First-principles data

With r²SCAN+rVV10, we obtain for a freestanding (-101)-oriented monoclinic HfO$_2$ (P21/c) thin film with a thickness of 8 cation layers (after adsorption of 3 NH$_3$ per 35 Å² on each of the two surfaces) (remark: not checked against measurements) a surface stress f$_{xx}$ (x along the 5.18 Å cell edge, tensile > 0) of -0.02 N/m, a surface stress σ$_s$ perpendicular to the 5.18 Å cell vector (negative if compressive) of 1.06 N/m and a magnitude of the shear component of the surface stress along the 5.18 Å axis of 0.08 N/m.